Simulation summary

| compound | symmetry | system | method | remark | result |
|---|---|---|---|---|---|
| InN:Ge (P6₃mc) with [Ge] = 4.5×10²⁰ cm⁻³ (1.39% of In sites) | - | periodic dopants in charge state q = 0, undoped lattice parameters from r2SCAN, w/o SOC | LAK on r2SCAN geometries | not checked against measurements | E_F relative to the CB edge 1.180 eV |
| amorphous In-Zn oxide (In:Zn = 1:3) | - | O atom (bonded to 4 Zn; 3.78 Å from the defect) at interstitial H (charge -1; as a hydroxyl; nearest metals Zn at 2.5 Å, In at 2.5 Å, Zn at 2.6 Å, In at 2.7 Å and Zn at 2.7 Å) | DFT-r2SCAN | such values missed their lab check; a learned potential made the glass; it may ionize in a larger cell; metals trap two of the electrons, and in HSE06 such forms are almost never as stable as charge +1 | ¹⁷O C_Q -1.88 MHz; electric-field-gradient (EFG) asymmetry η 0.80 |
| BAs (F-43m) with Te on 3.12% of the As sites (1.1×10²¹ cm⁻³) | - | periodic array of neutral dopants, at the undoped r2SCAN lattice, no spin-orbit coupling | HSE06 on r2SCAN geometries | not checked against measurements | free-electron-to-donor ratio n/N_D 1; theoretical undoped host band gap 1.820 eV |
| product complex of the gas-phase reaction MoOCl4 + Si(OH)3(Si(OH)3) → MoO(Si(OH)3)Cl3 + SiCl(OH)3 | - | singlet; second reactant: a molecular model of an oxygen vacancy, which is an Si-Si bond; surface modeled: silica | PW6B95-D3(BJ)//ωB97X-D3(BJ) | not checked against measurements | 298 K enthalpy referenced to the isolated reactants -159.1 kJ mol⁻¹ |
| H-decorated B_Si near the (001) Si–Si3N4 interface | - | 0.7 angstroms inside the silicon from interface 1 | DFT-r2SCAN | one site in one model; includes a wider rearrangement of the stack; not checked against measurements | ΔE_rxn for passivation (ref. molecular H2, E_F at Si midgap, neg. = exothermic) -0.48 eV |
| wurtzite GaN | P63mc | S on N's site next to Sn on Ga's site, net spin 0 μB at charge +2 and 1 μB at charge +1, in a metastable form at charge +2 | HISS | the pair isn't bound at some charges; this method missed its lab check | (2+/1+) defect level above the top of the valence band 3.50 eV; (2+/1+) defect level below the bottom of the conduction band 0.55 eV |
| alpha-WB | - | (001)-oriented single crystal, current in the (001) plane at 90° to [100], completely diffuse boundary scattering at the surfaces | r2SCAN + a Boltzmann size-effect model | not checked against measurements; its bulk resistivity comes from a calculation that missed its lab check | film resistivity ρ at t = 5 nm, T = 295 K 20.1 μΩ-cm; film resistivity ρ at t = 10 nm, T = 295 K 16.8 μΩ-cm; film resistivity ρ at t = 20 nm, T = 295 K 14.9 μΩ-cm |
| gas-phase dissociative ionization e⁻ + P(NHMe)3 → P(NHMe)2 + NHMe⁺ (rearranged) + 2 e⁻ | - | - | ωB97M-V//ωB97X-D3(BJ) | not checked against measurements | reaction threshold energy from thermochemistry at 0 K 9.24 eV |
| hydroxylated m-HfO2(-111), OH_t = 2.3 nm⁻² and OH_br = 2.3 nm⁻² (t = terminal, br = bridging) | - | reaction Fe(CO)5 → Fe(CO)4* + CO (neutral ligand's displacement), lateral cell area of 1.31 nm² | transition-state theory on ωB97M-V//r2SCAN+rVV10 | not checked against measurements; its electronic state is in doubt | log rate (base 10, s⁻¹ per free site) with the gas at 1 Torr as the initial state, at 100 °C -8.1; log rate (base 10, s⁻¹ per free site) with the gas at 1 Torr as the initial state, at 200 °C -6.4; log rate (base 10, s⁻¹ per free site) with the gas at 1 Torr as the initial state, at 300 °C -5.2; log rate (base 10, s⁻¹ per free site) with the gas at 1 Torr as the initial state, at 400 °C -4.3; log₁₀ of the first-order rate constant for reaction from the adsorbed state, in s⁻¹, at 100 °C -7.1; log₁₀ of the first-order rate constant for reaction from the adsorbed state, in s⁻¹, at 200 °C -2.9 |
| vacancy on an O site with H incorporated, near the interface of Al2O3 on In0.5Ga0.5As(001) with As termination | - | located 1.8 Å into the amorphous Al2O3 film from interface 1, the upper As-terminated (001) In0.5Ga0.5As surface | DFT-HSE06 | one site in one model; not checked against measurements | H binding energy (positive if bound) relative to interstitial H 5.0 Å into amorphous Al2O3, Fermi level at the VBM of In0.5Ga0.5As 1.29 eV; H binding energy (positive if bound) relative to interstitial H 5.0 Å into amorphous Al2O3, Fermi level at mid-gap of In0.5Ga0.5As 0.77 eV; H binding energy (positive if bound) relative to interstitial H 5.0 Å into amorphous Al2O3, Fermi level at the CBM of In0.5Ga0.5As 0.25 eV |
| Cl on O's site in amorphous Ga-Zn oxide (Ga:Zn = 1:1) | - | mean over sites, Fermi level at the conduction band minimum, against ½Cl2 and ½O2 | DFT-HSE06 | a learned potential made the glass; not checked against measurements; some of its traps are shallow in r2SCAN, and may ionise in a larger cell | E_f (q = -1) 2.57 eV |
| migration of atomic hydrogen into the Rh(211) stepped surface | - | deeper penetration, 0–2.15 Å → 2.15–4.3 Å, of the weakest-bound H from a 15.5 nm⁻² layer (11 per cell), most stable site to most stable site, other adatoms kept on the surface, no tunneling correction | rev-vdW-DF2 + harmonic transition-state theory | not checked against measurements | common logarithm of the first-order rate constant (s⁻¹) at 200 °C 7.4; common logarithm of the first-order rate constant (s⁻¹) at 300 °C 8.3; common logarithm of the first-order rate constant (s⁻¹) at 400 °C 9.0 |
| one adsorbed F atom on an W(100) substrate | - | - | r2SCAN+rVV10 | not checked against measurements; the program warned about an electronic state; the slab's magnetism may be an artefact | energy of adsorption from the free atom (negative for stable adsorption) -5.611 eV |
| β-Si3N4 (0001) with surface densities of 6.0 nm⁻² for NH2 and 6.0 nm⁻² for NH | - | Sb atom (in C4H10O2Sb; bonded to 2 O, and to N of the surface) of the adsorbed product of the step N-H* + Sb(OEt)3 → N-Sb(OEt)2* + EtOH, θ = 0.67 nm⁻² | r2SCAN ΔSCF on r2SCAN+rVV10 geometries | not checked against measurements; the product may have lower forms | initial-state part of the Sb 3d5/2 shift (relative to Sb bonded to 3 O in gaseous Sb(OEt)3) -0.72 eV |
| gaseous SnMe3(NHtBu) | - | name: (tert-butylamido)trimethyltin | binary-encounter-Bethe (BEB) theory on G0W0 levels//ωB97X-D3(BJ) | not checked against measurements | electron-impact ionisation rate coefficient for Maxwellian electrons at kT = 2 eV 8e-16 m³/s; electron-impact ionisation rate coefficient for Maxwellian electrons at kT = 3 eV 6.2e-15 m³/s; electron-impact ionisation rate coefficient for Maxwellian electrons at kT = 5 eV 4e-14 m³/s; electron-impact ionisation rate coefficient for Maxwellian electrons at kT = 10 eV 2e-13 m³/s |
| clean Ir(111) surface | - | O atom (in C5H7CuO2; bonded to C and Cu; one of 2 alike) of the adsorbed product of the step Cu(acac)2 → Cu(acac)* + acac*, θ = 0.98 nm⁻² | r2SCAN+rVV10 | the product may have lower forms | interatomic distance between bonded O and C atoms 1.27 angstrom; interatomic distance between bonded O and Cu atoms 1.91 angstrom; height above the topmost non-hydrogen atom of the adsorbate-free surface 3.3 angstrom |